Calculated properties

Compound & Space group & System & Theory & Remark & Result \\
\hline
NiC₄N₂H₈O₄ & C2/m & 2D form, 2L & rVV10 & - & orientationally averaged effective hole mass (harmonic average) 1.093 m0; largest atomic spin magnetic moment 1.587 μ_B \\
ordered CdGeP₁.₅As₀.₅ & C2 & - & DFT (r2SCAN) & - & orientationally averaged effective hole mass (harmonic average) 0.155 m0; Hill shear modulus 36.94 GPa; E_Hill 94.44 GPa; Poisson's ratio (Hill) 0.278; longitudinal sound velocity vl (polycrystalline) 4.991 km s⁻¹; polycrystalline transverse sound velocity 2.767 km s⁻¹ \\
tin sesquioxide (Sn₂O₃) & C2/m & 2D form, 2L & HISS & doubtful & orientationally averaged effective hole mass (harmonic average) 1.028 m0 \\
ZrS₂IBr & P1̄ & - & DFT (LDA) & - & orientationally averaged effective hole mass (harmonic average) 1.915 m0 \\
cadmium bromide (CdBr₂) & R3̄m & - & HSE06+D3 & doubtful & orientationally averaged effective hole mass (harmonic average) 1.224 m0 \\
cobalt(III) chloride (CoCl₃) & R3̄ & 2D form, 3L & DFT (LDA) & - & orientationally averaged effective hole mass (harmonic average) 2.653 m0 \\
PbBiO₂F & P2₁/m & - & r2SCAN+rVV10 & doubtful & orientationally averaged effective hole mass (harmonic average) 1.589 m0 \\
RaPo & Fm3̄m & - & TASK & - & orientationally averaged effective hole mass (harmonic average) 0.456 m0 \\
barium palladium oxide (BaPdO₃) & P6₃mc & - & TPSS & doubtful & orientationally averaged effective hole mass (harmonic average) 3.186 m0 \\
ordered Al₀.₂₅In₀.₇₅S & Pm & - & DFT (PBEsol) & - & orientationally averaged effective hole mass (harmonic average) 0.421 m0; Hill shear modulus 21.12 GPa; E_Hill 52.03 GPa; highest phonon frequency at q = 0 for the cell used in the calculation 414.8 cm^-1; Poisson's ratio (Hill) 0.232; longitudinal sound velocity vl (polycrystalline) 3.613 km s⁻¹ \\
aluminum niobate (AlNbO₄) & I4₁md & - & vdW-DF2 & - & orientationally averaged effective hole mass (harmonic average) 1.867 m0 \\
Y3AlInN5 & Imm2 & - & LAK & - & orientationally averaged effective hole mass (harmonic average) 0.552 m0 \\
At2Br & C2 & - & r2SCAN+rVV10 & doubtful & orientationally averaged effective hole mass (harmonic average) 1.392 m0 \\
Li2AgAsSe2S2 & Fmm2 & - & hybrid DFT (HSE06) & - & orientationally averaged effective hole mass (harmonic average) 1.156 m0; formation energy referenced to the I4̄2m phases of Li₂AgAsS₄ and Li₂AgAsSe₄ 4.311 meV atom⁻¹ \\
ordered Hf₀.₂₅Ti₂.₇₅N₄ & Pm & - & DFT (r2SCAN) & - & orientationally averaged effective hole mass (harmonic average) 0.532 m0 \\
Pb2CdSnTe4 & R3m & - & DFT (r2SCAN) & - & orientationally averaged effective hole mass (harmonic average) 0.239 m0 \\
Ba₂ZnNSb & P2₁/m & - & WC & - & orientationally averaged effective hole mass (harmonic average) 0.206 m0 \\
Zr₂O₂TeS & Cm & - & r2SCAN+D3(BJ) & doubtful: the gap is so narrow that the bands may be inverted & orientationally averaged effective hole mass (harmonic average) 0.377 m0 \\
copper sulfate (CuSO₄) & P2₁/m & 2D form, 3L & HSE06+D3(BJ) & not the ground state & orientationally averaged effective hole mass (harmonic average) 2.234 m0; largest atomic spin magnetic moment 0.753 μ_B \\
K₂CdGeSe₃S & Cm & - & SCAN & - & orientationally averaged effective hole mass (harmonic average) 0.931 m0 \\
ordered Sn₀.₈Ge₀.₂S₀.₈Se₁.₂ & Cm & 2D form, layer count 1 & r2SCAN+D3(BJ) & - & orientationally averaged effective hole mass (harmonic average) 0.345 m0 \\
Ga2CrAlO6 & R3 & - & DFT (r2SCAN) & - & orientationally averaged effective hole mass (harmonic average) 3.939 m0; Hill shear modulus 121.7 GPa; E_Hill 312.3 GPa; elastic tensor component C11 426.4 GPa; elastic tensor component C12 174.7 GPa; elastic tensor component C13 144.0 GPa \\
HfMo2O8 & P-3m1 & sheet, 2 layers & rev-vdW-DF2 & - & orientationally averaged effective hole mass (harmonic average) 4.839 m0 \\
beryllium zinc sulfide (BeZnS₂) & Pmn2₁ & - & DFT (r2SCAN) & doubtful & orientationally averaged effective hole mass (harmonic average) 0.555 m0 \\